* ordered Mg$_{0.5}$Zn$_{0.5}$Pd in P4/mmm, P4/mmm-ordered, unlike-pair fraction 33%: RPA@r²SCAN ΔE vs. Fm$\bar{3}$m order 9.407 meV atom⁻¹
* AlCu$_{2}$Ti in P4/mmm, P4/mmm-ordered, unlike-pair fraction 67%: EAM (force field) ΔE vs. Fm$\bar{3}$m order -17.68 meV atom⁻¹
* AuBa$_{2}$O$_{6}$Y in P4/mmm, P4/mmm-ordered, unlike-pair fraction 67%: r²SCAN ΔE vs. Fm$\bar{3}$m order 89.92 meV atom⁻¹
* O$_{6}$RuScSr$_{2}$ in P4/mmm, P4/mmm-ordered, unlike-pair fraction 33%: optPBE-vdW (remark: doubtful: it includes the strain energy of another functional's geometry) ΔE vs. Fm$\bar{3}$m order 106.1 meV atom⁻¹
* Ag$_{2}$GdIn in P4/mmm, P4/mmm-ordered, unlike-pair fraction 33%: r²SCAN (remark: doubtful: it includes the strain energy of another functional's geometry) ΔE vs. Fm$\bar{3}$m order 196.4 meV atom⁻¹
* Ca$_{6}$O$_{2}$SiSn in P4/mmm, P4/mmm-ordered, unlike-pair fraction 33%: r²SCAN ΔE vs. Fm$\bar{3}$m order -3.783 meV atom⁻¹
* Ba$_{2}$GeO$_{6}$Zr in P4/mmm, P4/mmm-ordered, unlike-pair fraction 33%: LDA (remark: doubtful: it includes the strain energy of another functional's geometry) ΔE vs. Fm$\bar{3}$m order 61.02 meV atom⁻¹
* Sr$_{2}$AlNbO$_{6}$ (strontium aluminum niobate) in P4/mmm, P4/mmm-ordered, unlike-pair fraction 67%: RPA@r²SCAN ΔE vs. Fm$\bar{3}$m order 45.78 meV atom⁻¹
* Pb2NbIrO6 in P4/mmm, P4/mmm site ordering, fraction of unlike pairs = 67%: r²SCAN ΔE vs. Fm$\bar{3}$m order 37.57 meV atom⁻¹
* Pb2HfNbO6 in P4/mmm, P4/mmm site ordering, fraction of unlike pairs = 33%: HSE06 (remark: doubtful: it includes the strain energy of another functional's geometry) ΔE vs. Fm$\bar{3}$m order -7.091 meV atom⁻¹
* Ba$_{2}$GdO$_{6}$Sb in P4/mmm, P4/mmm-ordered, unlike-pair fraction 67%: HSE06 (remark: doubtful: it includes the strain energy of another functional's geometry) ΔE vs. Fm$\bar{3}$m order 76.69 meV atom⁻¹
* AlFe$_{2}$Hf in Pm$\bar{3}$m: TM (remark: doubtful: it includes the strain energy of another functional's geometry) ΔE vs. Fm$\bar{3}$m order 48.88 meV atom⁻¹
* TiCo2Ge in P4/mmm: RPA@PBEsol (remark: doubtful: it includes the strain energy of another functional's geometry) ΔE vs. Fm$\bar{3}$m order 202.0 meV atom⁻¹
* MgZrF$_{6}$ (magnesium hexafluorozirconate) in P4/mmm, P4/mmm-ordered, unlike-pair fraction 33%: r²SCAN ΔE vs. Fm$\bar{3}$m order 288.7 meV atom⁻¹
* MgNi$_{2}$Zr in P4/mmm, P4/mmm-ordered, unlike-pair fraction 67%: PET-OMat-S (machine-learned potential) ΔE vs. Fm$\bar{3}$m order 74.39 meV atom⁻¹
* Ba2TiSnO6 in P4/mmm, P4/mmm order with 67% unlike pairs: RPA@r²SCAN ΔE vs. Fm$\bar{3}$m order 7.438 meV atom⁻¹
* CrCuPt$_{6}$ in P4/mmm, P4/mmm-ordered, unlike-pair fraction 33%: BEEF-vdW (remark: doubtful: it includes the strain energy of another functional's geometry) ΔE vs. Fm$\bar{3}$m order -15.71 meV atom⁻¹
* Ba$_{2}$BiInO$_{6}$ in P4/mmm, P4/mmm-ordered, unlike-pair fraction 33%: LDA (remark: doubtful: it includes the strain energy of another functional's geometry) ΔE vs. Fm$\bar{3}$m order 28.95 meV atom⁻¹
* HgSnSr$_{2}$ in P4/mmm, P4/mmm-ordered, unlike-pair fraction 33%: r²SCAN (remark: doubtful) ΔE vs. Fm$\bar{3}$m order 88.24 meV atom⁻¹
* MgSnF6 in P4/mmm, P4/mmm order with 33% unlike pairs: HSEsol (remark: doubtful: it includes the strain energy of another functional's geometry) ΔE vs. Fm$\bar{3}$m order 282.7 meV atom⁻¹
* Ir2ZnAl in P42/mmc: HSE06 (remark: doubtful: it includes the strain energy of another functional's geometry) ΔE vs. Fm$\bar{3}$m order 3.617 meV atom⁻¹
* Ba2LuWO6 in P4/mmm, P4/mmm order with 67% unlike pairs: SevenNet-0 (machine-learned potential) ΔE vs. Fm$\bar{3}$m order 33.33 meV atom⁻¹
* TaTiW2 in P42/mmc: optB86b-vdW (remark: doubtful: it includes the strain energy of another functional's geometry) ΔE vs. Fm$\bar{3}$m order 11.07 meV atom⁻¹
* AgH$_{6}$Sb in P4/mmm, P4/mmm-ordered, unlike-pair fraction 33%: PET-OMat-S (machine-learned potential) ΔE vs. Fm$\bar{3}$m order 91.54 meV atom⁻¹